DFT results

formula  system  theory  result
O adsorbed on Pd(111)  most favorable site of the most weakly adsorbed atom at a surface coverage of 5.0 O atoms per nm² (3 per supercell), the rest left on the surface  rev-vdW-DF2  maximum host-atom displacement induced by all O atoms in the cell 0.05 Å; O-induced host strain energy (supercell total for all O atoms) 0.06 eV
subsurface interstitial C in the ferromagnetic Ni(111) slab  2.1 C/nm², most stable site at a depth of 2.15–4.3 Å  rev-vdW-DF2  max. host atom displacement 0.14 Å; lattice distortion energy of the host 0.41 eV